Task: estimate the PBEsol result for a 5-atom Ag cluster on bare TiN(100) (lowest form found, unreacted with the surface) (remark: the same calculation in r2SCAN+rVV10 missed its lab check; a larger cell may hold a lower, longer shape).
Answer: per-atom dissociation energy of the supported cluster into isolated adatoms 0.64 eV, reaction energy for cluster(N) → cluster(N−1) + isolated adatom, all adsorbed 0.88 eV, E/atom above the bulk metal 0.98 eV, binding energy per atom relative to free atoms (positive = bound) 2.11 eV and fragmentation energy, N → 3 + 2 atoms, both fragments adsorbed 1.45 eV

Task: estimate the PBEsol result for a 6-atom Ag cluster on bare Si(100), with buckled dimers (p(2×2)) (lowest form found, unreacted with the surface) (remark: the same calculation in r2SCAN+rVV10 missed its lab check; may include a change of the surface itself).
Answer: per-atom dissociation energy of the supported cluster into isolated adatoms 0.31 eV and reaction energy for cluster(N) → cluster(N−1) + isolated adatom, all adsorbed 0.43 eV